Computed values

Calculations on Si-terminated TiSi(210) (lattice constants b < c < a) with adsorbed TiBr3 with detailed balance with unit sticking on RPBE//rev-vdW-DF2 (remark: the same calculation in rev-vdW-DF2 missed its lab check on binding energies) yield a log10 of the desorption rate constant in s⁻¹ (200 °C) of -1.0, a log10 of the desorption rate constant in s⁻¹ (300 °C) of 2.2 and a log10 of the desorption rate constant in s⁻¹ (400 °C) of 4.5. Calculations on Mo/N-terminated β-Mo2N(001) with adsorbed CH3CHCH2 with detailed balance with unit sticking on rev-vdW-DF2 (remark: this method missed its lab check on binding energies) yield a log10 of the desorption rate constant in s⁻¹ (200 °C) of 1.8, a log10 of the desorption rate constant in s⁻¹ (300 °C) of 4.7 and a log10 of the desorption rate constant in s⁻¹ (400 °C) of 6.6. With detailed balance with unit sticking on optB88-vdW//rev-vdW-DF2, we obtain for IrF5 on Ir(211) (remark: the same calculation in rev-vdW-DF2 missed its lab check on binding energies) a log10 of the desorption rate constant in s⁻¹ (200 °C) of -28.6, a log10 of the desorption rate constant in s⁻¹ (300 °C) of -20.4 and a log10 of the desorption rate constant in s⁻¹ (400 °C) of -14.6. With detailed balance with unit sticking on optB88-vdW//rev-vdW-DF2, we obtain for Ni(Me-amd)2 adsorbed on Al/Ni-terminated NiAl(110) (Me-amd: N,N'-dimethylacetamidinate) (remark: the same calculation in rev-vdW-DF2 missed its lab check on binding energies) a log10 of the desorption rate constant in s⁻¹ (200 °C) of -15.0, a log10 of the desorption rate constant in s⁻¹ (300 °C) of -8.7 and a log10 of the desorption rate constant in s⁻¹ (400 °C) of -4.3. With detailed balance with unit sticking on optB88-vdW//rev-vdW-DF2, we obtain for SiH4 adsorbed on Sc/Si-terminated ScSi(010) (axes c < a < b) (remark: the same calculation in rev-vdW-DF2 missed its lab check on binding energies) a log10 of the desorption rate constant in s⁻¹ (200 °C) of 3.7, a log10 of the desorption rate constant in s⁻¹ (300 °C) of 5.8 and a log10 of the desorption rate constant in s⁻¹ (400 °C) of 7.2. With detailed balance with unit sticking on RPBE//rev-vdW-DF2, we obtain for AlH2(acac)* on Al–Co-terminated CoAl(110) (acac: acetylacetonate) (remark: the same calculation in rev-vdW-DF2 missed its lab check on binding energies; some starts fell apart, so it may be short-lived) a log10 of the desorption rate constant in s⁻¹ (200 °C) of -8.2, a log10 of the desorption rate constant in s⁻¹ (300 °C) of -3.7 and a log10 of the desorption rate constant in s⁻¹ (400 °C) of -0.5. Calculations on CH3Cl adsorbed on Ni(111) with detailed balance with unit sticking on r2SCAN+rVV10//rev-vdW-DF2 (remark: the same calculation in rev-vdW-DF2 missed its lab check on binding energies) yield a log10 of the desorption rate constant in s⁻¹ (200 °C) of 9.2, a log10 of the desorption rate constant in s⁻¹ (300 °C) of 10.1 and a log10 of the desorption rate constant in s⁻¹ (400 °C) of 10.7. Calculations on MoOCl adsorbed on Si-terminated Mo3Si(110) with detailed balance with unit sticking on r2SCAN+rVV10//rev-vdW-DF2 (remark: the same calculation in rev-vdW-DF2 missed its lab check on binding energies) yield a log10 of the desorption rate constant in s⁻¹ (200 °C) of -35.0, a log10 of the desorption rate constant in s⁻¹ (300 °C) of -25.8 and a log10 of the desorption rate constant in s⁻¹ (400 °C) of -19.3. Calculations on ZnF2 on W(110) with detailed balance with unit sticking on optB88-vdW//rev-vdW-DF2 (remark: the same calculation in rev-vdW-DF2 missed its lab check on binding energies; an adsorbate has partly split; some starts fell apart, so it may be short-lived) yield a log10 of the desorption rate constant in s⁻¹ (200 °C) of -13.8, a log10 of the desorption rate constant in s⁻¹ (300 °C) of -8.9 and a log10 of the desorption rate constant in s⁻¹ (400 °C) of -5.4. Calculations on SiH3CH2CHCH2 adsorbed on Si-terminated IrSi(011) (axes b < a < c) with detailed balance with unit sticking on optB88-vdW//rev-vdW-DF2 (remark: the same calculation in rev-vdW-DF2 missed its lab check on binding energies; a pose with a barely broken bond is lower; some starts fell apart, so it may be short-lived) yield a log10 of the desorption rate constant in s⁻¹ (200 °C) of 6.3, a log10 of the desorption rate constant in s⁻¹ (300 °C) of 8.4 and a log10 of the desorption rate constant in s⁻¹ (400 °C) of 9.8. Calculations on AlHBr2 adsorbed on Al-terminated γ-TiAl(110) with detailed balance with unit sticking on optB88-vdW//rev-vdW-DF2 (remark: the same calculation in rev-vdW-DF2 missed its lab check on binding energies) yield a log10 of the desorption rate constant in s⁻¹ (200 °C) of -4.0, a log10 of the desorption rate constant in s⁻¹ (300 °C) of -0.4 and a log10 of the desorption rate constant in s⁻¹ (400 °C) of 2.2. With detailed balance with unit sticking on optB88-vdW//rev-vdW-DF2, we obtain for O2 adsorbed on Si-terminated C49-TiSi2(021) (axes a < c < b) (remark: the same calculation in rev-vdW-DF2 missed its lab check on binding energies; some starts fell apart, so it may be short-lived) a log10 of the desorption rate constant in s⁻¹ (200 °C) of -13.7, a log10 of the desorption rate constant in s⁻¹ (300 °C) of -8.5 and a log10 of the desorption rate constant in s⁻¹ (400 °C) of -4.8. Calculations on NHNH on Ru(0001) with detailed balance with unit sticking on rev-vdW-DF2 (remark: this method missed its lab check on binding energies) yield a log10 of the desorption rate constant in s⁻¹ (200 °C) of -9.6, a log10 of the desorption rate constant in s⁻¹ (300 °C) of -4.9 and a log10 of the desorption rate constant in s⁻¹ (400 °C) of -1.7. Calculations on PF3(ads) on IrAl(110) with Al/Ir termination with detailed balance with unit sticking on optB88-vdW//rev-vdW-DF2 (remark: the same calculation in rev-vdW-DF2 missed its lab check on binding energies) yield a log10 of the desorption rate constant in s⁻¹ (200 °C) of -2.8, a log10 of the desorption rate constant in s⁻¹ (300 °C) of 0.6 and a log10 of the desorption rate constant in s⁻¹ (400 °C) of 2.9. Calculations on cyclo[CH2CH2CH2CH2CHCH] adsorbed on Pt(111) with detailed balance with unit sticking on r2SCAN+rVV10//rev-vdW-DF2 (remark: the same calculation in rev-vdW-DF2 missed its lab check on binding energies) yield a log10 of the desorption rate constant in s⁻¹ (200 °C) of -1.6, a log10 of the desorption rate constant in s⁻¹ (300 °C) of 1.7 and a log10 of the desorption rate constant in s⁻¹ (400 °C) of 3.9. Calculations on CH3OH adsorbed on Rh(211) with detailed balance with unit sticking on r2SCAN+rVV10//rev-vdW-DF2 (remark: the same calculation in rev-vdW-DF2 missed its lab check on binding energies; the slab's lower magnetic state isn't used) yield a log10 of the desorption rate constant in s⁻¹ (200 °C) of 6.0, a log10 of the desorption rate constant in s⁻¹ (300 °C) of 7.7 and a log10 of the desorption rate constant in s⁻¹ (400 °C) of 8.8. With detailed balance with unit sticking on rev-vdW-DF2, we obtain for NiCp2 adsorbed on Ni/Si-terminated NiSi(111) (remark: this method missed its lab check on binding energies) a log10 of the desorption rate constant in s⁻¹ (200 °C) of -0.8, a log10 of the desorption rate constant in s⁻¹ (300 °C) of 2.6 and a log10 of the desorption rate constant in s⁻¹ (400 °C) of 5.0. Calculations on AlH2(N(CH3)2) adsorbed on Mo(110) with detailed balance with unit sticking on optB88-vdW//rev-vdW-DF2 (remark: the same calculation in rev-vdW-DF2 missed its lab check on binding energies) yield a log10 of the desorption rate constant in s⁻¹ (200 °C) of -14.1, a log10 of the desorption rate constant in s⁻¹ (300 °C) of -8.5 and a log10 of the desorption rate constant in s⁻¹ (400 °C) of -4.6. With detailed balance with unit sticking on optB88-vdW//rev-vdW-DF2, we obtain for Al(Me-amd)(C2H5)2 on the Al/Sc-terminated Al3Sc(111) surface (Me-amd: N,N'-dimethylacetamidinate) (remark: the same calculation in rev-vdW-DF2 missed its lab check on binding energies) a log10 of the desorption rate constant in s⁻¹ (200 °C) of 5.5, a log10 of the desorption rate constant in s⁻¹ (300 °C) of 8.2 and a log10 of the desorption rate constant in s⁻¹ (400 °C) of 10.0. Calculations on N(CH3)3 adsorbed at the Ni-terminated (100) face of δ-Ni2Si, with axes b < a < c with detailed balance with unit sticking on r2SCAN+rVV10//rev-vdW-DF2 (remark: the same calculation in rev-vdW-DF2 missed its lab check on binding energies) yield a log10 of the desorption rate constant in s⁻¹ (200 °C) of -0.3, a log10 of the desorption rate constant in s⁻¹ (300 °C) of 2.6 and a log10 of the desorption rate constant in s⁻¹ (400 °C) of 4.6. Calculations on ZrI3 adsorbed on Si-terminated ZrSi2(021) (axes c < a < b) with detailed balance with unit sticking on optB88-vdW//rev-vdW-DF2 (remark: the same calculation in rev-vdW-DF2 missed its lab check on binding energies) yield a log10 of the desorption rate constant in s⁻¹ (200 °C) of -22.7, a log10 of the desorption rate constant in s⁻¹ (300 °C) of -15.6 and a log10 of the desorption rate constant in s⁻¹ (400 °C) of -10.7. Calculations on PH3 on Si-terminated tetragonal MoSi2(112) with detailed balance with unit sticking on RPBE//rev-vdW-DF2 (remark: the same calculation in rev-vdW-DF2 missed its lab check on binding energies) yield a log10 of the desorption rate constant in s⁻¹ (200 °C) of 13.5, a log10 of the desorption rate constant in s⁻¹ (300 °C) of 13.7 and a log10 of the desorption rate constant in s⁻¹ (400 °C) of 13.8. With detailed balance with unit sticking on rev-vdW-DF2, we obtain for SiH3F adsorbate on TaSi2(10-12), Si-terminated (remark: this method missed its lab check on binding energies; some starts fell apart, so it may be short-lived) a log10 of the desorption rate constant in s⁻¹ (200 °C) of 6.7, a log10 of the desorption rate constant in s⁻¹ (300 °C) of 8.5 and a log10 of the desorption rate constant in s⁻¹ (400 °C) of 9.7. With detailed balance with unit sticking on r2SCAN+rVV10//rev-vdW-DF2, we obtain for Co(CO)3(NO)(ads) on CoSi(100) with Co/Si termination (remark: the same calculation in rev-vdW-DF2 missed its lab check on binding energies; a pose with a barely broken bond is lower; some starts fell apart, so it may be short-lived; the slab's lower magnetic state isn't used) a log10 of the desorption rate constant in s⁻¹ (200 °C) of -5.4, a log10 of the desorption rate constant in s⁻¹ (300 °C) of -1.1 and a log10 of the desorption rate constant in s⁻¹ (400 °C) of 1.8. Calculations on F adatom on Al-terminated Al3Ta(110) with detailed balance with unit sticking on r2SCAN+rVV10//rev-vdW-DF2 (remark: the same calculation in rev-vdW-DF2 missed its lab check on binding energies) yield a log10 of the desorption rate constant in s⁻¹ (200 °C) of -42.7, a log10 of the desorption rate constant in s⁻¹ (300 °C) of -32.7 and a log10 of the desorption rate constant in s⁻¹ (400 °C) of -25.7. Calculations on SiH2I2* on mixed Ru/Si-terminated RuSi(110) (CsCl structure) with detailed balance with unit sticking on r2SCAN+rVV10//rev-vdW-DF2 (remark: the same calculation in rev-vdW-DF2 missed its lab check on binding energies) yield a log10 of the desorption rate constant in s⁻¹ (200 °C) of -4.9, a log10 of the desorption rate constant in s⁻¹ (300 °C) of -1.1 and a log10 of the desorption rate constant in s⁻¹ (400 °C) of 1.6. With detailed balance with unit sticking on RPBE//rev-vdW-DF2, we obtain for TaBr3 on N-terminated ε-TaN(10-11) (remark: the same calculation in rev-vdW-DF2 missed its lab check on binding energies) a log10 of the desorption rate constant in s⁻¹ (200 °C) of -23.9, a log10 of the desorption rate constant in s⁻¹ (300 °C) of -16.4 and a log10 of the desorption rate constant in s⁻¹ (400 °C) of -11.2. Calculations on CH3NC(CH3)NCH2 on Co(0001) with detailed balance with unit sticking on optB88-vdW//rev-vdW-DF2 (remark: the same calculation in rev-vdW-DF2 missed its lab check on binding energies) yield a log10 of the desorption rate constant in s⁻¹ (200 °C) of -7.4, a log10 of the desorption rate constant in s⁻¹ (300 °C) of -2.9 and a log10 of the desorption rate constant in s⁻¹ (400 °C) of 0.3. Calculations on Al(N(CH3)2)2Cl/RhAl(110) (Al/Rh termination) with detailed balance with unit sticking on r2SCAN+rVV10//rev-vdW-DF2 (remark: the same calculation in rev-vdW-DF2 missed its lab check on binding energies) yield a log10 of the desorption rate constant in s⁻¹ (200 °C) of -10.8, a log10 of the desorption rate constant in s⁻¹ (300 °C) of -5.5 and a log10 of the desorption rate constant in s⁻¹ (400 °C) of -1.9. Calculations on H2O adsorbed on N/Ti-terminated TiN(100) with detailed balance with unit sticking on rev-vdW-DF2 (remark: this method missed its lab check on binding energies) yield a log10 of the desorption rate constant in s⁻¹ (200 °C) of 9.5, a log10 of the desorption rate constant in s⁻¹ (300 °C) of 10.4 and a log10 of the desorption rate constant in s⁻¹ (400 °C) of 11.1. Calculations on SiF2 adsorbate on CoSi2(111), Si-terminated with detailed balance with unit sticking on RPBE//rev-vdW-DF2 (remark: the same calculation in rev-vdW-DF2 missed its lab check on binding energies) yield a log10 of the desorption rate constant in s⁻¹ (200 °C) of 0.9, a log10 of the desorption rate constant in s⁻¹ (300 °C) of 3.6 and a log10 of the desorption rate constant in s⁻¹ (400 °C) of 5.5. With detailed balance with unit sticking on rev-vdW-DF2, we obtain for Hhfac adsorbed on Al-terminated θ-CuAl2(001) (Hhfac: hexafluoroacetylacetone (enol)) (remark: this method missed its lab check on binding energies) a log10 of the desorption rate constant in s⁻¹ (200 °C) of -12.4, a log10 of the desorption rate constant in s⁻¹ (300 °C) of -6.8 and a log10 of the desorption rate constant in s⁻¹ (400 °C) of -3.0.